Simulation summary

KMgUBr6 (space group P-31c) | r2SCAN+U | size of the spin moment per uranium atom with spin-orbit interaction included 2.68 μ_B | total spin moment (SOC included) 2.90 μB per formula unit
Sc₈CuC₄ (space group I4/m) | r2SCAN | shear modulus 43.2 GPa | Young's modulus of elasticity 112 GPa | Poisson's ratio 0.29 | density 3.58 g/cc | bulk modulus under hydrostatic loading 88.6 GPa | universal anisotropy index A^U 0.92
AgVS₂ (space group P6₃/mmc) | r2SCAN | PDOS(E_F) of silver 4d orbitals per eV per atom of Ag 0.001 | PDOS(E_F) of vanadium 3d orbitals per eV per atom of V 0.11 | PDOS(E_F) of sulfur 3p orbitals per eV per atom of S 0.009
FeNi4Rh (space group P6/mmm) | r2SCAN | Bader partial charge averaged over Fe sites 0.62 e | Bader partial charge averaged over Ni sites -0.04 e | Bader partial charge averaged over Rh sites -0.47 e